Calculated properties

LDA predicts that TiNbSi2 (Pmmm, no. 47) (+3% uniaxial strain along [010]) has a first-shell Nb bond distance (max.) of 2.916 Å and a mean ε_trans of -1.408 %. PBE gives NbVO5 (Cc, no. 9) (+3% uniaxial strain along [001]) a first-shell Nb bond distance (max.) of 2.271 Å and a mean ε_trans of -0.616 %. PBEsol predicts that HfNbN2 (Imma, no. 74) (at 10 GPa) has a first-shell Nb bond distance (max.) of 2.213 Å and a (V − V0)/V0 of -2.982 %. r2SCAN predicts that Nb8CN7 (C2/m, no. 12) (-1% uniaxial strain along [100]) has a first-shell Nb bond distance (max.) of 2.225 Å and a mean ε_trans of 0.257 %. r2SCAN gives NbVO4 (Cmmm, no. 65) a first-shell Nb bond distance (max.) of 2.012 Å. PBE predicts that NbWO4 (P2_1/c, no. 14) (at 2 GPa) has a first-shell Nb bond distance (max.) of 2.112 Å and a (V − V0)/V0 of -0.754 %. PBE predicts that NbReB (Fmmm) (-1.5% uniaxial strain along [001]) has a first-shell Nb bond distance (max.) of 3.087 Å and a mean ε_trans of 0.430 %. PBEsol predicts that Nb4Cr4CN3 (Amm2, no. 38) has a first-shell Nb bond distance (max.) of 2.281 Å. PBEsol gives TiNb5W2C4 (Pm, no. 6) (+0.8% uniaxial strain along [001]) a first-shell Nb bond distance (max.) of 2.220 Å and a mean ε_trans of -0.223 %. r2SCAN gives TaNbAsP (Imm2, no. 44) a first-shell Nb bond distance (max.) of 2.618 Å. PBE gives Ta5NbN6 (Imm2) (+1.6% biaxial strain in the (001) plane) a first-shell Nb bond distance (max.) of 2.073 Å and a perpendicular strain ε⊥ along the (001) normal of -1.101 %. PBE gives Nb2O5 (niobium pentoxide) (Cmmm, no. 65) a first-shell Nb bond distance (max.) of 2.250 Å. PBEsol predicts that K3TaNb2O9 (Cmmm) has a first-shell Nb bond distance (max.) of 1.994 Å. LDA predicts that TaNbO5 (Pmn2_1, no. 31) (+3% biaxial strain in the (001) plane) has a first-shell Nb bond distance (max.) of 2.201 Å and a perpendicular strain ε⊥ along the (001) normal of -2.437 %. PBE predicts that Ta3NbO10 (Pm, no. 6) (+0.5% uniaxial strain along [010]) has a first-shell Nb bond distance (max.) of 2.255 Å and a mean ε_trans of -0.044 %. r2SCAN gives Nb2VN3 (C2/m, no. 12) (+2% biaxial strain in the (001) plane) a first-shell Nb bond distance (max.) of 2.229 Å and a perpendicular strain ε⊥ along the (001) normal of -1.238 %. PBEsol gives NbVNi6 (C2/m, no. 12) (-2% uniaxial strain along [001]) a first-shell Nb bond distance (max.) of 2.566 Å and a mean ε_trans of 0.799 %. PBE gives Ti3NbB4 (Pm, no. 6) (-1.2% biaxial strain in the (010) plane) a first-shell Nb bond distance (max.) of 2.529 Å and a perpendicular strain ε⊥ along the (010) normal of 0.440 %. r2SCAN+D3(BJ) gives NbMo3Se8 (Pmm2) a first-shell Nb bond distance (max.) of 2.578 Å. PBEsol predicts that Li2SrNb2O7 (Cmcm, no. 63) (-1.5% uniaxial strain along [010]) has a first-shell Nb bond distance (max.) of 2.103 Å and a mean ε_trans of 0.547 %. r2SCAN predicts that TaNb2Ru9 (Cmmm) (+0.8% biaxial strain in the (100) plane) has a first-shell Nb bond distance (max.) of 2.763 Å and a perpendicular strain ε⊥ along the (100) normal of -0.565 %. PBEsol gives Nb2W5 (C2/m, no. 12) (-1% uniaxial strain along [100]) a first-shell Nb bond distance (max.) of 2.772 Å and a mean ε_trans of 0.323 %. PBE gives Zr2NbN3 (Immm, no. 71) (-1.2% biaxial strain in the (001) plane) a first-shell Nb bond distance (max.) of 2.278 Å and a perpendicular strain ε⊥ along the (001) normal of 1.022 %. PBEsol predicts that Al2TaNbS8 (C2, no. 5) (-1.5% biaxial strain in the (001) plane) has a first-shell Nb bond distance (max.) of 2.279 Å and a perpendicular strain ε⊥ along the (001) normal of 1.183 %. PBE gives ZrNbRu2Si2 (Pm, no. 6) (-1% uniaxial strain along [100]) a first-shell Nb bond distance (max.) of 3.416 Å and a mean ε_trans of 0.359 %. PBEsol predicts that Nb2TaGeO8 (Pmm2, no. 25) has a first-shell Nb bond distance (max.) of 2.370 Å. PBEsol predicts that NbWMo (Fmm2, no. 42) has a first-shell Nb bond distance (max.) of 2.787 Å. r2SCAN predicts that TaNb2N3 (Pmn2_1, no. 31) has a first-shell Nb bond distance (max.) of 2.241 Å. LDA gives NbMo (Cmmm) (-1% biaxial strain in the (001) plane) a first-shell Nb bond distance (max.) of 2.748 Å and a perpendicular strain ε⊥ along the (001) normal of 0.994 %. PBE predicts that K6TaNbSe16 (C2) (-2% biaxial strain in the (001) plane) has a first-shell Nb bond distance (max.) of 2.669 Å and a perpendicular strain ε⊥ along the (001) normal of 2.291 %. PBEsol gives HfZrNb2O8 (Pm, no. 6) (-1.5% uniaxial strain along [001]) a first-shell Nb bond distance (max.) of 2.191 Å and a mean ε_trans of 0.524 %. PBE predicts that Li2TaNbO6 (C2) (-3% biaxial strain in the (001) plane) has a first-shell Nb bond distance (max.) of 2.024 Å and a perpendicular strain ε⊥ along the (001) normal of -0.981 %.